{"formula": "Tl2YBiS4", "sg": "P2/m", "xc": "DFT (PBEsol)", "volume [Å³ per atom]": 25.7}
{"formula": "Co4Fe5Si3", "sg": "Imm2", "xc": "DFT-LDA", "density of states within about 0.4 eV of the Fermi level [states/eV per atom]": 0.857, "spin polarisation near the Fermi level [%]": -36.07, "largest spin moment on one atom [μB]": 2.564}
{"formula": "Mo3S4", "sg": "R-3", "case": "uniaxially strained by -2.25% along [1-100], zero transverse strain", "xc": "HSE06 hybrid DFT", "calculated band gap [eV]": 0.00, "measured": "unstrained Mo3S4 (Mo6PbS8 type, R-3): band gap = 0 eV (a metal, no gap)"}
{"formula": "Li2O3Re", "sg": "R-3c", "xc": "r2SCAN meta-GGA", "remark": "not the ground state", "net magnetic moment [μB per atom]": 0.50}
{"formula": "B2IrRuSc", "sg": "I-4m2", "xc": "HSE06 hybrid DFT", "bulk modulus [GPa]": 129}
{"formula": "Fe5Mn2Ti", "sg": "I4/mmm", "case": "pressure: 5 GPa", "xc": "DFT (PBEsol)", "remark": "doubtful", "lattice constant a [Å]": 3.448, "lattice constant c [Å]": 14.35, "density [g/cm³]": 8.508, "mean distance to the nearest neighbour [Å]": 2.388, "shortest distance from Ti to its first shell of neighbours [Å]": 2.438, "longest distance from Ti to its first shell of neighbours [Å]": 2.576}
{"formula": "Br2COS", "sg": "P21/c", "xc": "HSE06+D3(BJ)", "calculated band gap [eV]": 3.81}
{"formula": "CrFeIr2", "sg": "P2/m", "xc": "DFT (PBEsol)", "lattice constant a [Å]": 4.533, "lattice constant b [Å]": 2.650, "lattice constant c [Å]": 8.285, "density [g/cm³]": 16.43, "mean distance to the nearest neighbour [Å]": 2.525, "β of the conventional cell [°]": 90.27}
{"formula": "AsBaO6V", "sg": "P312", "xc": "PET-MAD-S 1.6 (machine-learned potential)", "lowest optical phonon at the zone centre (negative if imaginary) [cm⁻¹]": 48.55}
{"formula": "SSe2Te3Zn6", "sg": "Aem2", "xc": "DFT-LDA", "remark": "doubtful: it includes the strain energy of another functional's geometry", "energy relative to the Pmm2 order [meV/atom]": -1.115}
{"formula": "C6H4Br2O2Se", "sg": "Pc", "case": "pressure: 1.5 GPa", "xc": "DD-r2SCANH", "calculated band gap [eV]": 5.06}
{"formula": "Ni4PdSr", "sg": "P-6m2", "xc": "PET-OMat-S (machine-learned potential)", "shear modulus (Hill average) [GPa]": 51.51, "Young's modulus (Hill average) [GPa]": 133.5, "elastic constant C11 [GPa]": 157.6, "elastic constant C12 [GPa]": 68.97, "elastic constant C13 [GPa]": 80.98, "elastic constant C33 [GPa]": 216.8}